Computed values

rutile SnO2 (P42/mnm), (100) surface, 4.8 Å film by HSE06 → CBM depth below vacuum 6.04 eV [lab value: SnO2 (P42/mnm): electron affinity = 4.9 eV]